Computed values

Pt_{Si} in Si (silicon) (charge -1, spin 1/2, about C1 symmetry, nucleus: Si with 1 Pt at 2.32 Å and 3 Si at 2.34 to 2.40 Å, 2.32 Å from the atom with the most spin) was studied in r2SCAN on HSE06 geometries (remark: not the lowest state that a search found; the ground state is unsure), where its Voronoi atomic spin population ρ equals 0.118 electrons.

P on Si's site next to a vacancy of Si in 4H-SiC (P63mc) (4H polytype, charge -1, spin 1, on the hexagonal site of Si and the quasi-cubic site of Si, about Cs symmetry, nucleus: C with 4 Si at 1.88 to 1.91 Å, 2.95 Å from the atom with the most spin, mean of 2 alike) was studied in r2SCAN on HSE06 geometries, where its Voronoi atomic spin population ρ equals 0.046 electrons.

V_{O} in orthorhombic HfO₂ (hafnia) (Pca2₁, #29) (charge +1, spin 1/2, on the O site with 3 Hf at a mean 2.10 Å, about C1 symmetry, nucleus: Hf with 6 O at 2.01 to 2.22 Å, 3.95 Å from the atom with the most spin) was studied in r2SCAN on HSE06 geometries (remark: the electron may be partly the host's own), where its Voronoi atomic spin population ρ equals 0.145 electrons.

Within PBEsol on HSE06 geometries, interstitial Fe in α-quartz SiO2 (P3221) (charge +1, spin 3/2, about C2 symmetry, nucleus: Si with 4 O at 1.60 to 1.65 Å, 2.94 Å from the atom with the most spin, mean of 2 alike) is found to have a Voronoi atomic spin population ρ of -0.003 electrons.